Simulation summary

crystal; space group; system; method; lowest zone-center optical phonon frequency (negative if imaginary) [1/cm]
PbGe9; I-4m2; -; r²SCAN; 36.54
OF2; I41/amd; P = 2 GPa; PBEsol+D3; 28.32